Simulation summary

formula	space group	method	result
K3V(O2)4	I-42m	r2SCAN+rVV10	computed least direct gap 1.65 eV
CsTaB2O6	Cm	r2SCANh	computed least direct gap 5.16 eV; density 4.92 g/cm³
LiAlMo$_2$O$_8$	P2, monoclinic	HSE06 hybrid DFT	computed least direct gap 3.79 eV
Nb$_2$VN$_5$	Cmcm, orthorhombic	HSE06 hybrid DFT	computed least direct gap 1.34 eV
PbF$_3$	R$\bar{3}$, rhombohedral	HSE06 hybrid DFT	computed least direct gap 4.05 eV
CsNaTiO$_3$	Cmcm, orthorhombic	r2SCAN meta-GGA	computed least direct gap 4.00 eV
Hf$_2$N$_2$Se	P6$_3$/mmc, hexagonal	HSE06 hybrid DFT	computed least direct gap 2.83 eV; density 10.34 g/cm³; energy above competing phases -115 meV/atom
RbBO$_2$	R$\bar{3}$m, rhombohedral	HSE06 hybrid DFT	computed least direct gap 6.21 eV
BaBeCl$_4$	I4$_1$/a, tetragonal	r2SCAN meta-GGA	computed least direct gap 6.01 eV
AsS	Ccc2, orthorhombic	r2SCAN+rVV10	computed least direct gap 1.16 eV
Fr2NaAsI6	Fm-3m	r2SCAN meta-GGA	computed least direct gap 2.16 eV
CsGe$_2$Br$_5$	Cm, monoclinic	HSE06+D3	computed least direct gap 1.99 eV; density 4.30 g/cm³; energy above competing phases 18 meV/atom